- amorphous InGaZnO4 of low density (4.75 g/cm³), Zn atom (bonded to 4 O; 3.56 Å from the defect) at an O vacancy (charge +2; the missing O was bonded to 3 In and 1 Ga; nearest metals In at 2.4 Å, In at 2.6 Å, Ga at 2.7 Å, In at 3.0 Å and Zn at 3.6 Å): LAK on r2SCAN geometries (remark: such values missed their lab check; a learned potential made the glass; the structure isn't a minimum in HSE06; includes a lasting rearrangement of the glass) ⁶⁷Zn quadrupole coupling C_Q (eQV_zz/h) 20.7 MHz
- acac_ad + CH₃CH₂OH_ad → Hacac_ad + CH₃CH₂O_ad on the (110) surface of Mo, Hacac: acetylacetone (enol), acac: acetylacetonate: rev-vdW-DF2 O–H distance in the transition state, breaking bond 1.40 Å, d(O–H) at the transition state for the incipient bond 1.13 Å, magnitude of the TS imaginary frequency with the slab atoms held fixed 686 1/cm, q_Bader(ads) at the TS -1.82 e, ZPE correction to Ea,fwd -0.10 eV
- CHF₃ adsorbed on the hydroxylated monoclinic ZrO₂ (1̄11) surface (4.5 bridging OH/nm²), molecular adsorption, coverage 0.75 nm⁻²: r2SCAN+rVV10 E_def(surface) 0.03 eV, adsorbate distortion energy 0.03 eV, adsorbate-surface interaction energy relative to the deformed fragments -0.68 eV, E_ads,nl (nonlocal dispersion part of the adsorption energy) -0.22 eV, change in zero-point vibrational energy on adsorption 0.02 eV, highest harmonic vibrational frequency of the adsorbate 3166 1/cm
- amorphous SiO₂ with 4.1 OH/nm², Mo(CO)6 adsorbed on a full inhibitor layer of trimethoxy(phenyl)silane (bound by SiPh(OMe)3 + H* → SiC8H11O2* + CH4O; 2.1 per nm²), less one molecule per cell,, 1.45 nm² of surface per supercell: optB88-vdW//r2SCAN+rVV10 (remark: not checked against measurements; one patch of a glass that a learned potential made; the reference layer relaxed to a lower form; the slab has a lower form) molecular ΔE_ads (negative for binding) -0.96 eV
- MFM capacitor at V = 0 (film: Pca21 Hf₀.₅Zr₀.₅O₂ (001), both electrodes: TaC (111) with Ta termination), 8-cation-layer ordered-alloy film, NaCl-type TaC coherently strained to it, single domain, atomically abrupt interfaces, cubic fluorite as the polarization reference: RPBE on r2SCAN+rVV10 geometries (remark: not checked against measurements) E⊥ in the film (normal to the film plane, negative if opposing P) 3.2 MV/cm
- H/4H-SiC(0001) at a coverage of one H on every surface Si site, etch step (*C)3SiH + Br(g) → (*C)3Si• + HBr(g) (Br• taking H), simulation box with 0.98 nm² in-plane area: rev-vdW-DF2//r2SCAN+rVV10 (remark: not checked against measurements; on the hexagonally stacked one of this polytype's two terraces; without the halogen atom's spin-orbit coupling) adsorption energy E_ads before reaction (negative = exothermic) -0.65 eV, ΔE_rxn with reactants and products at infinite separation -0.07 eV
- Σ9 (114)[1-10] symmetric tilt grain boundary in rock-salt ZrN: RPBE (remark: not checked against measurements) separation energy 1.38 J/m²
- Cu substituting for Sc at the Σ5 (310)[001] symmetric tilt grain boundary in L12 Al3Sc, substituting for Sc 1.6 Å from the boundary plane, one solute atom per 1.06 nm²: r2SCAN meta-GGA (remark: not checked against measurements) bulk-to-segregation-site energy difference for the solute, substitutional in bulk Al₃Sc as reference (negative = exothermic segregation) -0.63 eV
- amorphous 1:1:4 indium-gallium-zinc oxide, Zn atom (bonded to 4 O at 1.86 to 2.11 Å), melt-quench model no. 4, without defects: r2SCAN meta-GGA (remark: such values missed their lab check; a learned potential made the glass) ⁶⁷Zn quadrupole coupling C_Q (eQV_zz/h) -23.7 MHz, η (EFG) 0.79
- reaction RuCp2(g) + 10 O2(g) → Ru(s) + 10 CO2(g) + 5 H2(g): CCSD(T) with measured sublimation enthalpies ΔHr at 298 K -43.27 eV
- single Ir adatom on Ir(111) with 25% of the surface-layer atoms replaced by Cu: r2SCAN+rVV10 (remark: the added element's arrangement is assumed) nearest Ir neighbor distance at the minimum-energy binding site 2.42 Å, elevation above the unadsorbed surface's outermost atom at the energetically lowest site 1.68 Å, net atomic charge from Bader analysis at the most stable site -0.12 e, magnitude of the Hirshfeld atomic spin population N↑ − N↓ of the adatom at the minimum-energy site 0.54 Bohr magnetons
- Mo(CO)₆ on hydroxyl-covered wurtzite ZnO (101̄0) with μ1-OH, bridging OH and H₂O densities of 3.0, 3.0 and 3.0 nm⁻², respectively, molecular adsorption, coverage 0.75 nm⁻²: r2SCAN+rVV10 (remark: not checked against measurements) energy of adsorption, negative when adsorption is favorable -0.57 eV